Calculated properties

VW2Cr (P4/mmm) by r2SCAN meta-GGA → ρλ along the worst axis 10.4 ×10⁻¹⁶ Ω m²
Cu3ScSi2 (Immm) by r2SCAN meta-GGA → ρλ along the worst axis 33.6 ×10⁻¹⁶ Ω m²
La6Sn2BiTe3 (C2/m) by r2SCAN+rVV10 → ρλ along the worst axis 57.2 ×10⁻¹⁶ Ω m²
Al9La2Ca (R-3m) by r2SCAN meta-GGA → ρλ along the worst axis 22.8 ×10⁻¹⁶ Ω m²
La2CuAl7 (P4mm) by r2SCAN meta-GGA → ρλ along the worst axis 37.2 ×10⁻¹⁶ Ω m²
Ni2Mg2Y3 (Cmmm) by r2SCAN meta-GGA → ρλ along the worst axis 35.6 ×10⁻¹⁶ Ω m²
GaNiNd (Pnma) by r2SCAN meta-GGA → ρλ along the worst axis 22.7 ×10⁻¹⁶ Ω m²
Y2Pd4ZnAl3 (P-4m2) by r2SCAN meta-GGA → ρλ along the worst axis 20.1 ×10⁻¹⁶ Ω m²
La6Sn2Ge (Amm2) by r2SCAN meta-GGA → ρλ along the worst axis 37.7 ×10⁻¹⁶ Ω m², current spin polarisation P 0.0 %
ordered La3IrSe1.5S0.5 (C2/m) by r2SCAN+rVV10 → ρλ along the worst axis 56.5 ×10⁻¹⁶ Ω m²
Zr5P2Te4 (R-3m) by r2SCAN+rVV10 → ρλ along the worst axis 159 ×10⁻¹⁶ Ω m²
Ta3GeC2 (P63/mmc) by r2SCAN meta-GGA → ρλ along the worst axis 15.1 ×10⁻¹⁶ Ω m²
FeAl3Si2 (I4cm) by r2SCAN meta-GGA → ρλ along the worst axis 80.3 ×10⁻¹⁶ Ω m²
NiPO4 (C2) by r2SCAN+U → ρλ along the worst axis 302 ×10⁻¹⁶ Ω m², current spin polarisation P 100 %
ZnCuIrMg (Pmmm) by r2SCAN meta-GGA → ρλ along the worst axis 15.0 ×10⁻¹⁶ Ω m²
Ga2Pt3S2 (R-3m) by r2SCAN meta-GGA → ρλ along the worst axis 28.0 ×10⁻¹⁶ Ω m²